{"formula": "monoclinic AuCaCuSe4Si", "sg": "C2", "xc": "DFT (PBEsol)", "remark": "doubtful: the gap is so narrow that the bands may be inverted", "electron effective mass [m_e]": 0.23}
{"formula": "monoclinic AlGaHgSe2", "sg": "C2/m", "xc": "AK13", "remark": "doubtful", "electron effective mass [m_e]": 0.51}
{"formula": "CuCoS2", "sg": "R-3m", "xc": "TM", "electron effective mass [m_e]": 0.48}
{"formula": "orthorhombic Hf2N2Se", "sg": "Immm", "xc": "HLE16", "remark": "doubtful", "electron effective mass [m_e]": 0.50}
{"formula": "rhombohedral ordered ZnS0.2Se0.6Te0.2", "sg": "R3m", "xc": "r2SCAN+rVV10+SOC", "electron effective mass [m_e]": 0.13}
{"formula": "tetragonal Ac4As3Cd4O4P", "sg": "I4mm", "xc": "DFT (PBEsol)", "electron effective mass [m_e]": 0.14}
{"formula": "Hf2ZrS4Se2", "sg": "C2", "case": "sheet, 2 layers", "xc": "HSE06+D3", "remark": "doubtful", "electron effective mass [m_e]": 0.43}
{"formula": "orthorhombic IrPTe", "sg": "Pca21", "xc": "r2SCAN+SOC", "electron effective mass [m_e]": 0.58}